First-principles data

compound, space group, system, theory, "migration barrier for Ag by vacancies along the easiest path, by a learned potential [eV]"
AgZn2InSe4, I-4, "ion: Ag, by: vacancy, directions: 1", a learned potential (on structures that it relaxed and DFT didn't), 1.64